Crystal & Symmetry & Case & Functional & Remark & Substitution energy [eV] \\
\hline
O$_{6}$Sc$_{2}$SrTi & Pmn2$_{1}$ & Y$_\text{Sr}$, 1-in-4 replacement & SevenNet-0+D3(BJ) (machine-learned potential) & - & -1.09 \\
V2W & I4/mmm & Ti substituting for V, 1 in 18 & HSE & - & 0.42 \\
CaSe$_{2}$Y & R-3m & P$_\text{Se}$, 1-in-14 replacement & SevenNet-0 (machine-learned potential) & - & 0.11 \\
Ag2InGaSe2Te2 & C2 & Bi substituting for Se, 1 in 8 & r²SCAN & - & 1.77 \\
tetradymite-type Sb2SeTe2 & R-3m & Au substituting for Sb, 1 in 14 & PET-OMat-S (machine-learned potential) & doubtful: it includes the strain energy of another functional's geometry & 0.73 \\
RhV$_{8}$ & I4/mmm & Ti$_\text{V}$ (next to 8 V), 1-in-24 replacement & GGA-PBEsol & - & 0.29 \\
CdHg$_{3}$S$_{8}$Zn$_{4}$ & P3m1 & Ga$_\text{Zn}$ (site 2 of 4), 1-in-12 replacement & r²SCAN & - & 1.38 \\
Nb2W2S7Te & P3m1 & Sc substituting for W (site 2 of 2), 1 in 6 & r2SCAN+D3(BJ)-ATM & - & -1.29 \\
CrF$_{4}$Ga & C2/c & Ge$_\text{Ga}$, 1-in-6 replacement & r²SCAN & doubtful & 1.04 \\
A15 AuNb$_{3}$ & - & Lu$_\text{Nb}$, 1-in-24 replacement & SOGGA11 & doubtful: it includes the strain energy of another functional's geometry & 0.21 \\
As$_{4}$Ga$_{5}$Sb & I-4 & Zn$_\text{Ga}$ (next to 4 As), 1-in-20 replacement & r2SCAN+rVV10 & doubtful: it includes the strain energy of another functional's geometry & 0.56 \\
B$_{4}$Co$_{5}$La$_{2}$ & Fmmm & Fe$_\text{Co}$ (site 2 of 3), 1-in-15 replacement & r2SCAN+rVV10 & - & 0.36 \\
zinc-blende AsIn & - & Hg$_\text{In}$, 1-in-16 replacement & SOGGA & doubtful: it includes the strain energy of another functional's geometry & 0.98 \\
Fr$_{2}$Pd$_{3}$Te$_{4}$ & Fmmm & Cs$_\text{Fr}$, 1-in-8 replacement & PET-MAD-S 1.6 (machine-learned potential) & - & -0.25 \\
MnP4 & Cc & Fe substituting for Mn (site 2 of 2), 1 in 8 & PET-OMat-S (machine-learned potential) & - & 0.17 \\
double perovskite Ca$_{2}$NiO$_{6}$W & - & Pt$_\text{Ni}$, 1-in-4 replacement & r²SCAN & - & 3.68 \\
fluorite CaF$_{2}$ & - & Nb$_\text{Ca}$, 1-in-8 replacement & GGA-PBEsol & - & 7.52 \\
CdHg$_{4}$Te$_{7}$Zn$_{2}$ & Imm2 & Bi$_\text{Te}$ (site 3 of 7), 1-in-14 replacement & PET-OMat-S (machine-learned potential) & - & 1.31 \\
YZnSn & P63/mmc & Bi substituting for Sn, 1 in 12 & PET-OMAD-S (machine-learned potential) & - & 0.48 \\
SbSc$_{2}$Te & P4/mmm & Se$_\text{Te}$, 1-in-8 replacement & r2SCAN+SOC & doubtful: it includes the strain energy of another functional's geometry & -0.97 \\
MgNi$_{2}$Si$_{2}$ & I4/mmm & Ge$_\text{Si}$, 1-in-10 replacement & PET-MAD-S 1.6 (machine-learned potential) & - & 0.45 \\
chalcopyrite As$_{2}$CdSi & I-42d & Pd$_\text{Si}$, 1-in-8 replacement & HSE & doubtful: it includes the strain energy of another functional's geometry & 1.83 \\
rhombohedral BiFeO$_{3}$ & R3c & Mn$_\text{Bi}$, 1-in-6 replacement & GGA-PBEsol & - & 0.26 \\
Ga$_{4}$NP$_{2}$Sb & Pmm2 & Te$_\text{Sb}$, 1-in-4 replacement & GGA-PBEsol & - & -0.29 \\